Calculated properties

Al3GaTi2Zr2 (P2/m) by DFT-PBEsol (remark: doubtful: it includes the strain energy of another functional's geometry) => mixing enthalpy with respect to Pmmm Ti4GaAl3 and Pmmm Zr4GaAl3 35.90 meV/atom